Computed values

r2SCAN+D3(BJ) gives CdZnGe2O6 [R3] a theoretical band gap of 2.59 eV. HSE06 predicts that Bi2Sb4Te9 [P-3m1] (-3% (0001) biaxial strain) has a theoretical band gap of 0.57 eV. HSE06@PBE predicts that MgSnO2 [P4mm] has a theoretical band gap of 2.23 eV. PBE+SOC gives Al2NP [P3m1] a theoretical band gap of 0.00 eV. rev-vdW-DF2 predicts that PtSe4Zr [P-3m1] has a theoretical band gap of 0.00 eV. Experimentally, HfO4Ti (orthorhombic, Pbcn) has an optical gap of 3.42 eV (nanostructure, nanocrystalline sputtered film, allowed indirect transition, optical transmission). r²SCAN gives HfO4Ti [R-3m] a theoretical band gap of 1.84 eV. r²SCAN gives AgGaMg2Se4 [Pmn21] (+3.6% (010) biaxial strain) a theoretical band gap of 1.75 eV. Measurements on unstrained NbO4Y (C2/c) find an optical gap of 4.1 eV (absorbance spectrum). GW (G₀W₀@PBE) predicts that NbO4Y [P21] (-3% (001) biaxial strain) has a theoretical band gap of 4.09 eV. PBE predicts that B20 CoSi [P213] (+1% biaxial strain in the (001) plane, other dimensions held) has a theoretical band gap of 0.00 eV. optB88-vdW predicts that Pt3Se2Te4 [C2/m] (C2/m-type order, 44% pairs of dissimilar atoms) has a theoretical band gap of 0.00 eV. HSE06@PBE predicts that AlCdGa3MgO8 [R3m] has a theoretical band gap of 4.15 eV. PBE predicts that HfGeSi2O8 [I-4m2] (on the lattice of HfSnSi2O8) has a theoretical band gap of 0.84 eV. WC gives Ag2MgSc [Fm-3m] (-2.4% (110) biaxial strain) a theoretical band gap of 0.00 eV. WC gives FeNi7 [Fm-3m] a theoretical band gap of 0.00 eV. HSE06 gives C4PbSi3 [P-43m] a theoretical band gap of 2.83 eV. As measured, GaInO3 (β-Ga2O3 type, C2/m) has a band gap of 3.3 eV (approximate). GW (G₀W₀@PBE) predicts that hexagonal GaInO3 [P63/mmc] has a theoretical band gap of 2.90 eV.